Mg3P2 in Pn-3m, (111) surface, 13.8 Å film by HSE06@PBE → ionisation energy 4.62 eV
SiC in Imm2, nitrogen incorporated on the carbon sublattice, 25% N doping, +2.25% biaxial strain in the (110) plane by RPBE → calculated maximum gap around the Fermi energy 1.096 eV, calculated HOMO-LUMO gap 0.000 eV; vs expt.: undoped SiC (4H, P63mc): band gap 3.26 eV (300 K)
Mg-Ru-Sn compound MgRuSn4 in I4/mcm, neutral ruthenium-site vacancy, relative to the pure elements, supercell of 24 atoms by SevenNet-l3i5 (machine-learned potential) → formation energy E_f 1.39 eV
rock-salt NaCl, (001) face, 5.6 Å slab by DFT (r2SCAN) → E_vac − E_CBM 1.20 eV; vs expt.: NaCl (Fm-3m): electron affinity 0.5 eV (single crystal, from Ag vacuum threshold minus Ag contact barrier, internal photoemission threshold)
B3AlN4 in P3m1, (11-20) face, 5.4 Å slab by DFT (PBEsol) → mean NN distance 1.472 angstrom, film thickness measured between the outermost atomic centers 4.876 angstrom, separation of the closest pair of atoms 1.406 angstrom
lithium palladium oxide (Li2PdO2) in Immm, (010) face, 7.6 Å slab by DFT (PBEsol) → E_surf 0.70 J/m2
Ca3PI3 in I4_132, neutral copper interstitial defect, relative to the pure elements, supercell of 28 atoms by DFT (PBEsol) → formation energy E_f 1.87 eV
bismuth telluride (Bi2Te3) in R-3m, two-dimensional crystal, 3L by DFT (LDA) → effective mass of electrons 0.07 m_e
Cd2Sb2O7 in Fd-3m, neutral O vacancy (4-fold site), 44-atom cell by DFT (PBEsol) → avg. 1NN radial relaxation around the defect (+ outward, − inward) 0.082 angstrom, largest displacement magnitude among host-lattice atoms 0.085 angstrom
NaTl-type LiCd in Fd-3m, (111) surface, 7.8 Å film by DFT (PBEsol) → calculated bandgap energy 0.00 eV
CsRbNa2Be2F8 in P3 by DFT (PBEsol) → static dielectric constant 6.9
NaLiAl2Se4 in C2221, (010) surface, 9.6 Å film by PBEsol+D3 (remark: doubtful: it includes the strain energy of another functional's geometry) → E_surf 1.13 J/m2